DFT results

When Hf1 Ti2 Zr6 (space group P6/mmm) is calculated with r²SCAN, the formation energy from the elements is 0.0 eV/atom.
When C$_{22}$H$_{34}$N$_{2}$Ni$_{2}$O$_{20}$ (space group P$\bar{1}$) is calculated with r²SCAN+rVV10, the slope of E$_{g}$ versus pressure is -122 meV/GPa, the computed bandgap volume deformation potential α$_{V}$ is 2.73 eV, the computed direct-gap volume deformation potential a$_{V}$ is 3.01 eV, the volume dependence of the magnetic moment, ∂ln m/∂ln V is -0.01 and the bulk modulus −V(∂P/∂V) is 22.4 GPa.
We ran r²SCAN on H6 In1 Na1 Rb2 (space group Fm$\bar{3}$m) and found that its r2SCAN band gap without spin-orbit coupling is 1.72 eV.
We ran r²SCAN+U on Cl6 Cs3 U1 (space group P2$_{1}$/c) and found that its magnitude of the spin contribution to the uranium magnetic moment in the presence of SOC is 2.61 μB and its total spin mag. moment incl. SO coupling is 2.90 μB per formula unit.
We ran r²SCAN+rVV10 on CdSnAsP (space group R3m) and found that its arsenic 4s band centre (filled states only, Fermi level at zero) is -11.31 eV, its 4p orbital population per As atom (occupied states) is 3.7, its arsenic 4p band centre (filled states only, Fermi level at zero) is -3.32 eV, its 3p orbital population per P atom (occupied states) is 4.3 and its phosphorus 3p band centre (filled states only, Fermi level at zero) is -2.57 eV.
When C12H12CoO6 (space group P21/c) is calculated with r²SCAN+rVV10, the effective mass of electrons is 3.80 m0.
When In1 Mn1 Ti2 (space group P4/mmm) is calculated with r²SCAN, the mean atomic volume is 17 Å³ per atom.
We ran r²SCAN on Sr2CaAg3Sn4 (space group P-4m2) and found that its free-carrier plasma frequency is 3.96 eV, its Fermi-surface rms average of v$_{F}$ is 5.99 ×10⁵ m/s, its ρ·λ is 19.8 ×10⁻¹⁶ Ω m², its minimum plasma energy ħω_p is 1.34 eV, its largest principal plasma frequency is 4.76 eV and its ρλ product along the best axis is 13.8 ×10⁻¹⁶ Ω m².
When CdZn4Se5 (space group I-4m2) is calculated with r²SCAN, the cadmium electric field gradient (V$_{zz}$) is -4.81 ×10²¹ V/m² and the EFG asymmetry parameter η at the Cd site is 0.00.
When Ba2ZnIn3Sn4 (space group P-4m2) is calculated with r²SCAN, the elastic tensor component C$_{11}$ is 56.0 GPa, the elastic tensor component C$_{12}$ is 45.2 GPa, the elastic tensor component C$_{13}$ is 27.7 GPa, the elastic tensor component C$_{33}$ is 70.4 GPa, the elastic tensor component C$_{44}$ is 21.5 GPa and the elastic tensor component C$_{66}$ is 12.0 GPa.
We ran r²SCAN+U on AcNpTiO6 (space group P312) and found that its oxygen electric field gradient (V$_{zz}$) is 1.58 ×10²¹ V/m², its EFG asymmetry parameter η at the O site is 0.58, its O quadrupolar coupling constant C$_{Q}$ (absolute value) is 0.976 MHz and its highest nuclear quadrupole resonance frequency of oxygen is 0.277 MHz.
When Ca1 Co1 Ge1 O4 (space group Pnma) is calculated with r²SCAN+U, the effective mass of electrons is 0.42 m0.
We ran r²SCAN on the 193Ir Mössbauer resonance in Ga1 Ge4 Ir3 La2 (space group P$\bar{4}$m2) and found that its mean IS (vs. metallic Ir) is 0.22 mm/s.
We ran r²SCAN on Co1 N3 Ti6 (space group P2$_{1}$/m) and found that its cobalt electric field gradient (V$_{zz}$) is -4.73 ×10²¹ V/m², its EFG asymmetry parameter η at the Co site is 0.71, its Co quadrupolar coupling constant C$_{Q}$ (absolute value) is 48.0 MHz and its highest nuclear quadrupole resonance frequency of cobalt is 9.74 MHz.
We ran r²SCAN+rVV10 on Ag1 Cs2 S6 U2 (space group C2/m) and found that its hole effective mass along the a axis is 0.60 m0 and its effective hole mass parallel to b is 1.0 m0.
When Al1 Ru6 Ti5 (space group Immm) is calculated with r²SCAN, the L* value is 81, the CIE 1976 a* coordinate is -1, the CIE b* is -1 and the CIE 1976 a,b chroma is 2.